compound	case	method	result
second transition state (TS2) in the mechanism by which H₃PO₄ cleaves the Al–O bond of AlF₂(H₂O)-OAl(OH)₂(H₂O) (a cluster representing Al₂O₃) in water	3 further explicit waters, etchant at 1 mol/L, a path on which the metal first binds the new group; at this point: Al-O breaks	ωB97M-V/SMD//B3LYP-D4	Al-O Wiberg bond order (bond to the leaving group) 0.11
intermediate of the AlCl₂(H₂O)-OAl(OH)₂(H₂O) + HCl reaction (Al₂O₃ cluster model, Al–O cleavage, in water)	3 further explicit waters, etchant at 1 mol/L, its parts already together, a path on which the metal first binds the new group; at this point: with the bond whole and a new group other than water on the metal	ωB97M-V/SMD//B3LYP-D4	Al-O Wiberg bond order (bond to the leaving group) 0.37; intrinsic atomic orbital charge on the central Al 1.09 e; intrinsic atomic orbital charge on the leaving O -0.89 e